DFT results

an extra Ni atom in borosilicate glass with four B to 15 Si, charge 0, mean over cells' lowest sites | r²SCAN (remark: not checked against measurements; the glass is a bond-switching model) | solution energy with respect to elemental bulk Ni: 3.22 eV | insertion energy relative to an isolated Ni atom: -1.37 eV
monoclinic hafnium(IV) oxide (space group P2$_{1}$/c), W-vacancy pair ($\mathrm{W_{Hf}}$–$\mathrm{v_{O}}$), charge 0, spin 1, on the O site with 4 Hf at a mean 2.20 Å, about C1 symmetry, nucleus: W with 6 O at 2.06 to 2.19 Å, part of the defect and with the most spin | PBEsol on HSE06 geometries | ∫(ρ↑ − ρ↓) dV over the atom's Voronoi cell: 1.425 electrons
Si(111), with one H on each top Si atom, then modified (added HCl: 3.5 per nm²), recoil ejection of H from the surface, kick along the outward normal to the H atom, which has 1 H-Si bond to the surface and lies 0.20 Å below the highest atom, 1.15 nm² cell at 0 K | PBEsol on r2SCAN geometries (remark: the same calculation in r2SCAN missed its lab check on differences between elements' cohesive energies) | energy required to fully detach neutral H without re-optimisation of any atomic positions: 3.86 eV
amorphous Ga-Zn oxide (Ga:Zn = 2:1), O atom (bonded to 3 Ga; 3.38 Å from the defect) at interstitial H (charge +1; as a hydroxyl; nearest metals Zn at 2.3 Å, Ga at 2.4 Å, Zn at 2.8 Å, Ga at 3.0 Å and Ga at 3.1 Å) | r²SCAN (remark: such values missed their lab check; a learned potential made the glass) | electric quadrupole coupling constant C_Q of the O-17 nucleus: 6.38 MHz | EFG tensor asymmetry: 0.21
trimolybdenum silicide (space group Pm$\bar{3}$n), Sn diffusion via vacancies, substituting for Mo, as a complex with a vacant Mo site | RPBE on r2SCAN geometries (remark: not checked against measurements; an upper bound; activation energies built on it missed their lab check) | energy barrier for migration parallel to [010]: 3.24 eV | upper bound on the 3D migration barrier: 3.49 eV | peak energy of the highest impurity–vacancy exchange step, measured from the most strongly bound impurity–vacancy pair: 1.84 eV
amorphous oxide with a metal composition of In:Ga:Zn = 1:3:2, H atom (neighbours Zn at 1.82 Å (which has 3 O), In at 1.96 Å (4 O), Zn at 2.00 Å (3 O); nearest O at 2.63 and 2.84 Å) at interstitial H (charge -1; as H on metal; nearest metals Zn at 1.8 Å, In at 2.0 Å, Zn at 2.0 Å, Ga at 3.1 Å and Zn at 3.6 Å) | LAK on r2SCAN geometries (remark: such values missed their lab check, which had only other elements; a learned potential made the glass; usually not the lowest form at this charge; includes a lasting rearrangement of the glass; the sign means little, as η is near 1) | NQCC C_Q for ²H: 0.037 MHz | EFG tensor asymmetry: 0.93
free-standing rutile (P42/mnm) SnO$_{2}$(110) slab with 4 cation layers, (2×1) surface cell of 43 Å², 2 NH$_{3}$ adsorbed per side | r2SCAN+rVV10 (remark: not checked against measurements) | mean Bader charge of the cations in cation layer 1, counted inward from the surface and averaged over the two faces: 2.55 e | mean Bader charge of the cations in cation layer 2, counted inward from the surface and averaged over the two faces: 2.60 e
4H-SiC (space group P63mc), Ga on Si's site next to interstitial H, 4H polytype, charge -1, spin 1/2, on the quasi-cubic site of Si, about Cs symmetry, nucleus: H with 3 Si at 1.95 to 2.00 Å and 3 C at 2.07 to 2.11 Å, part of the defect and with the most spin | HSE (remark: this charge is never the stable one) | weakest principal component of the ¹H hyperfine interaction: 1046 MHz | ¹H principal hyperfine coupling constant (intermediate in magnitude): 1047 MHz | ¹H A-tensor principal component of greatest magnitude: 1048 MHz